Computed values

Q: What does HSE06 give for the Sc_C defect in diamond (carbon) (net spin 1 μB at charge 0 and 0 μB at charge -1)?
A: The mass-weighted displacement ΔQ between the charge states (0/-1) is 2.56 amu^½ Å and the largest displacement of an atom between the charge states (0/-1) is 0.34 Å.

Task: estimate the HISS result for the Sc_Zr defect in monoclinic zirconium dioxide (net spin 2 μB at charge +1 and 1 μB at charge 0, in a metastable form at charge 0) (remark: the same atoms are lower as another defect).
Answer: mass-weighted displacement ΔQ between the charge states (+1/0) 2.74 amu^½ Å and largest displacement of an atom between the charge states (+1/0) 0.19 Å

Task: estimate the r2SCAN result for the (V_Al–Mg_Al) defect complex in aluminum nitride (net spin 2 μB at charge +2 and 1 μB at charge +1, in a metastable form at charge +1) (remark: the same atoms are lower as another defect; one charge is never the lowest (negative U)).
Answer: mass-weighted displacement ΔQ between the charge states (+2/+1) 1.10 amu^½ Å and largest displacement of an atom between the charge states (+2/+1) 0.12 Å

Task: estimate the r2SCAN result for the (V_N–Hf_Si) defect complex in β-silicon nitride (on the N site with 3 Si neighbours at a mean 1.74 Å, net spin 1 μB at charge -2 and 0 μB at charge -3).
Answer: mass-weighted displacement ΔQ between the charge states (-2/-3) 2.00 amu^½ Å and largest displacement of an atom between the charge states (-2/-3) 0.31 Å

Q: What does HSE06 give for interstitial-type O defect near the interface of an orthorhombic Hf₀.₅Zr₀.₅O₂(100) layer on non-crystalline SiO₂ (0.1 Å into the orthorhombic Hf0.5Zr0.5O2 from interface 1, bonded to 2 Hf + 1 Zr at charge +1, bonded to 1 Hf + 1 Si + 1 Zr at charge -2) (remark: one site in one model; a metastable level; the defect moves or rebonds away from this site; this method missed its lab check; includes rebonding)?
A: The mass-weighted displacement ΔQ between the charge states (0/-1) is 11.2 amu^½ Å.

Q: What does HSE06+D3(BJ) give for interstitial H near the interface of h-BN on monolayer MoS2 (3.6 Å into the h-BN from interface 2, bonded to 1 N at charge +1, bonded to 2 B at charge -1) (remark: one site in one model; one charge is only metastable; includes a wider rearrangement of the stack; not converged with the cell's size; this method missed its lab check; includes rebonding)?
A: The mass-weighted displacement ΔQ between the charge states (+1/-1) is 38.3 amu^½ Å.

Q: What does HISS give for the (Hᵢ–N_O) defect complex in bixbyite indium(III) oxide (Ia3̄, No. 206) (net spin 1 μB at charge +1 and 0 μB at charge 0, in a metastable form at charge 0) (remark: one charge is never the lowest (negative U))?
A: The mass-weighted displacement ΔQ between the charge states (+1/0) is 3.01 amu^½ Å and the largest displacement of an atom between the charge states (+1/0) is 0.27 Å.

Q: What does HISS give for the Co_La defect in hexagonal lanthana (net spin 3 μB at charge -1 and 2 μB at charge -2, in a metastable form at charge -1) (remark: it has rearranged away from the named sites)?
A: The mass-weighted displacement ΔQ between the charge states (-1/-2) is 4.19 amu^½ Å and the largest displacement of an atom between the charge states (-1/-2) is 0.37 Å.